Computed values

* wurtzite AlN (P63mc), Zn on Al's site next to Zn on Al's site, charge +1, spin 3/2, about Cs symmetry: DD-PBE0 on HSE06 geometries net spin on all the Al atoms 0.00 electrons, net spin on all the N atoms 2.82 electrons, net spin on all the Zn atoms 0.18 electrons